Computed values

According to r2SCAN+rVV10, the reaction PH2* → PH* + H* (decomposition of an adsorbed fragment; the group's H moves to a surface Si atom that is two bonds from its site, and its P atom bonds to a surface Si atom that is two bonds from its site) at the two atoms of one dimer (Si-PH2 and Si-H) on Si(001) 2×1 surface without co-adsorbates (2.36 nm² surface cell) (remark: a bare dimer is flat rather than buckled in some state; its electronic state is in doubt) has a length of the new H-Si bond in the product of 1.49 Å and a length of the new P-Si bond in the product of 2.39 Å.